| Compound | Space group | System | Functional | Result |
|---|---|---|---|---|
| SnMgO2 | - | sheet, -3% uniaxial strain along a shortest lattice vector | PBE+D3 | calculated smallest direct gap 3.001 eV |
| In4BP5 | Cm | - | HSE06@PBE | calculated band gap 1.0 eV |
| beta-Ge3N4 | P63/m | +2% biaxial strain in the (0001) plane, other dimensions held | PBE | electron effective mass 0.20 m_e |
| NaTa2O5 | Cmmm | - | MACE-MPA-0 (machine-learned potential) | volume 13 Å³/atom |
| ordered Ga0.5Al0.5P | R3m, rhombohedral | -2.25% equibiaxial strain in (11-20) | PBEsol | volume 20 Å³/atom |
| KZn2Ga2 | P4/nmm, tetragonal | - | PBE | volume 22 Å³/atom |
| TiWCN | R3m, rhombohedral | lattice parameters set to TiNbCN values | SCAN | density of states within about 0.2 eV of the Fermi level 0.332 states/eV per atom; mean Fermi velocity 6.140 10⁵ m/s |
| Sb (elemental antimony) | P63/mmc, hexagonal | - | r²SCAN+D3(BJ) | density of states within about 0.4 eV of the Fermi level 0.617 states/eV per atom |
| Ag2B | P42/mnm, tetragonal | - | PET-MAD-S 1.6 (machine-learned potential) | volume 15 Å³/atom |
| LiInO2 (lithium indate) | I41/amd, tetragonal | +2.4% equibiaxial strain in (001), other strain components zero | HSE06@PBE | calculated smallest direct gap 3.791 eV |
| BaPd2SbBi | Pmm2 | +2.4% biaxial strain in the (001) plane | PBE | longest distance from Pd to its first shell of neighbours 2.849 Å; strain normal to the (001) plane -2.630 % |
| KScHf2O6 | Amm2 | - | HSE03 | calculated smallest direct gap 5.205 eV |
| RuNbN2 | I41/amd, tetragonal | - | PBEsol | density 9.146 g/cm³; mean distance to the nearest neighbour 2.137 Å; lattice constant a 4.319 Å; lattice constant c 8.644 Å; mean distance from the Ru site to its 6 nearest neighbours 2.150 Å |
| Pd3AgSn | R3m, rhombohedral | - | PBEsol | formation energy 0.0 eV/atom |
| CuPt-ordered Ga0.5Al0.5As | R3m, rhombohedral | [0001] axis strained uniaxially by +3.6% | GFN1-xTB (tight binding) | energy relative to the unstrained cell 8.424 meV/atom; uniaxial stress, positive in tension 3.263 GPa |
| chalcopyrite magnesium silicon nitride | - | - | PET-OMAD-S+D3(BJ) (machine-learned potential) | volume 10 Å³/atom |